Simulation summary

With r2SCAN+rVV10, we obtain for orthorhombic CsKPtBi2 (space group No. 51) a mean Bader basin volume V_Bader of Cs of 42.0 Å3, a mean Bader basin volume V_Bader of K of 22.1 Å3, a mean Bader basin volume V_Bader of Pt of 28.2 Å3 and a mean Bader basin volume V_Bader of Bi of 46.2 Å3.
Calculations on stannite CFTS with r2SCAN yield an average Bader charge of Cu of 0.55 e, an average Bader charge of Fe of 1.05 e, an average Bader charge of Sn of 1.48 e and an average Bader charge of S of -0.91 e.
Calculations on monoclinic LaPdGe3 (space group No. 10) with r2SCAN yield a V/N of 21 Å³ per atom.
Calculations on tetragonal VIr3Ga2 (space group No. 123) with r2SCAN yield a heat of formation of -0.5 eV atom⁻¹.
With r2SCAN, we obtain for orthorhombic MgMn3Pd4 (space group No. 69) a highest spin moment in any atom-centred sphere of 4.16 μB.
Calculations on triclinic Rb7Cu3O8 (space group No. 1) with r2SCAN yield an electron density-of-states effective mass of 13 m0, a 300 K effective density of conduction-band states NC of 1.2e+21 cm⁻³, an energy separation to the next conduction band of 0.09 eV, a hole eff. mass of 33 m0, a density of states effective mass of holes of 20 m0 and a Nv at 300 K of 2.2e+21 cm⁻³.
With r2SCAN, we obtain for ZrRu5Ga4 (space group P4/mmm) a number of electrons in occupied 4d states per Zr atom of 2.9, an occupied Zr 4d band center relative to the Fermi level of -2.71 eV, a number of electrons in occupied 4d states per Ru atom of 7.4, an occupied Ru 4d band center relative to the Fermi level of -2.09 eV, a number of electrons in occupied 4s states per Ga atom of 1.0 and an occupied Ga 4s band center relative to the Fermi level of -7.35 eV.
Calculations on monoclinic Ba3IrO6 (space group No. 12) with r2SCAN yield a V/N of 17 Å³ per atom.
Calculations on monoclinic LiCa2LaTe4 (space group No. 10) with HSE06 yield a computed Eg^dir of 1.47 eV, a computed band gap with SOC of 1.20 eV and a computed direct band gap with SOC of 1.20 eV.
Calculations on tetragonal BaMg9Ga2 (space group No. 141) with r2SCAN yield a ħω_p of 2.97 eV, a √⟨v_F²⟩ of 4.30 ×10⁵ m/s, a product of resistivity and mean free path of 26.2 ×10⁻¹⁶ Ω m², a plasma frequency along the direction where it is lowest of 2.66 eV, a largest intraband plasma frequency of 3.51 eV and a ρλ product along the best axis of 20.2 ×10⁻¹⁶ Ω m².
Calculations on orthorhombic Sr2InGaTe5 (space group No. 36) with r2SCAN+rVV10 yield a minimum Ga–Te interatomic distance of 2.59 angstrom, a minimum In–Te interatomic distance of 2.80 angstrom and a minimum Sr–Te interatomic distance of 3.33 angstrom.
Calculations on RbCl4F (space group C2/c) with r2SCAN+rVV10 yield a dNN(Cl–Cl) of 2.08 angstrom, a minimum Cl–F interatomic distance of 2.21 angstrom and a minimum Rb–F interatomic distance of 2.79 angstrom.